First-principles data

* diamond cubic Si (space group Fd-3m), Sn on Si's site next to interstitial N, charge +1, Cs symmetry, local vibrational mode: the 3rd highest of 3, mostly of atoms other than the defect's N: r²SCAN (remark: the structure may be metastable in r2SCAN) isotope shift of the harmonic wavenumber (¹⁵N in place of ¹⁴N at the defect's N) -0.4 cm-1
* α-quartz SiO2 (space group P3221), vacancy of Si next to interstitial H, charge -1, C1 symmetry, local vibrational mode: the highest of 3, mainly a stretch of O-H: r²SCAN (remark: may depend on the cell's size and k-points; rough, as the stretch pulls hard on its neighbours) isotope shift of the harmonic wavenumber (D in place of the defect's H) -504.6 cm-1, harmonic H/D wavenumber ratio (D in place of the defect's H) 1.316, isotope shift of the harmonic wavenumber (¹⁸O in place of ¹⁶O at an O 1.06 Å from the defect's H) -12.7 cm-1
* 4H-SiC, boron-oxygen pair (B_C–Oᵢ), 4H polytype, charge +1, Cs symmetry, local vibrational mode: the 4th highest of 4, in a phonon gap: r²SCAN (remark: its lab check passed, but had no case like this) isotope shift of the harmonic wavenumber (¹³C in place of ¹²C at a nearby C) -7.0 cm-1
* monoclinic HfO₂, magnesium-silicon pair (MgHf–SiHf), charge -2, C1 symmetry, local vibrational mode: the 2nd highest of 2, mainly a stretch of O-Si: r²SCAN (remark: its lab check passed, but had no case like this; may lie within the host's longitudinal optical band) isotope shift of the harmonic wavenumber (³⁰Si in place of ²⁸Si at the defect's Si) -4.4 cm-1, isotope shift of the harmonic wavenumber (¹⁸O in place of ¹⁶O at an O 1.65 Å from the defect's Si) -25.4 cm-1
* sapphire (Al₂O₃), carbon-carbon pair (CO–CO), charge -2, C1 symmetry, local vibrational mode: the highest of 2 found about its light atoms, shared by the defect's C and C: r²SCAN (remark: its lab check passed, but had no case like this) isotope shift of the harmonic wavenumber (¹³C in place of ¹²C at both of the defect's C) -29.8 cm-1
* wurtzite GaN (space group P6₃mc, hexagonal), boron-magnesium pair (BGa–MgGa), charge -1, C1 symmetry, local vibrational mode: the 3rd highest of 8: r²SCAN (remark: may lie within the host's longitudinal optical band) isotope shift of the harmonic wavenumber (¹⁰B in place of ¹¹B at the defect's B) 10.8 cm-1
* diamond-cubic Ge (space group Fd-3m), O on Ge's site, at the measured lattice, charge 0, C2v symmetry, local vibrational mode: the 2nd highest of 2: r²SCAN (remark: a nearby empty level may soften the modes too much; less sure, as it changed much in a smaller cell) isotope shift of the harmonic wavenumber (¹⁸O in place of ¹⁶O at the defect's O) -6.0 cm-1
* ordered Hf₀.₅Zr₀.₅O₂ (space group Pc, monoclinic), aluminum-hydrogen pair (Al_Hf–Hᵢ), polar orthorhombic phase, Hf and Zr in alternate (001) planes, charge 0, C1 symmetry, local vibrational mode: the 2nd highest of 2, a bend or wag of H across its bond to O: r²SCAN isotope shift of the harmonic wavenumber (D in place of the defect's H) -289.4 cm-1, harmonic H/D wavenumber ratio (D in place of the defect's H) 1.360, isotope shift of the harmonic wavenumber (¹⁸O in place of ¹⁶O at an O 0.98 Å from the defect's H) -2.0 cm-1